Computed values

Task: estimate the PBE result for YScBN3 [C2/m, no. 12] (remark: doubtful).
Answer: average electron effective mass 0.27 mₑ

Q: What does PBE give for InAl2N3 [Cc] (-2.25% biaxial strain in the (001) plane, other dimensions held)?
A: The average electron effective mass is 0.26 mₑ.

Q: What does r²SCAN+rVV10 give for HfZrS4 [P2/m, no. 10] (-2% (100) biaxial strain) (remark: doubtful)?
A: The average electron effective mass is 0.49 mₑ.

Q: What does SCAN give for Ba2TiSnO6 [P4/mmm, no. 123]?
A: The average electron effective mass is 0.39 mₑ.

Q: What does r2SCAN give for SnSi5Ge6 [C2, no. 5] (+2% (010) biaxial strain) (remark: doubtful)?
A: The average electron effective mass is 0.27 mₑ.

Q: What does PBEsol give for Ga5ScN6 [Cm, no. 8]?
A: The average electron effective mass is 0.21 mₑ.

Q: What does vdW-DF-cx give for beta-SiC (remark: doubtful: the result may have an error that comes from the set-up or the analysis)?
A: The average electron effective mass is 0.29 mₑ.
Experiment gives it an electron mass of 0.31 m_e (zincblende).

Task: estimate the SCAN result for 2H beta-GaSe (remark: doubtful).
Answer: average electron effective mass 0.13 mₑ
Measurements on it find an electron mass of 0.5 m_e (hexagonal, in the basal plane).

Task: estimate the PBEsol result for ScInN2 [R-3m] (at 4 GPa).
Answer: average electron effective mass 0.70 mₑ

Task: estimate the PBE result for Cu2ScAlO4 [P-3m1].
Answer: average electron effective mass 0.59 mₑ

Task: estimate the PBE result for InAl5P6 [P3m1, no. 156].
Answer: average electron effective mass 0.40 mₑ

Q: What does PBE give for HfPtSi [F-43m, no. 216]?
A: The average electron effective mass is 1.05 mₑ.

Task: estimate the PBE result for Sn3SiC4 [P-43m, no. 215].
Answer: average electron effective mass 0.87 mₑ

Task: estimate the r2SCAN result for Sn2HfSiO8 [P2].
Answer: average electron effective mass 0.34 mₑ

Task: estimate the mBJ result for Zn7S6Se [Imm2, no. 44] (-0.5% (001) biaxial strain).
Answer: average electron effective mass 0.26 mₑ

Task: estimate the PBE result for Zn2HfSnO6 [R3, no. 146] (+1.6% equibiaxial strain in (10-10), other strain components zero).
Answer: average electron effective mass 0.28 mₑ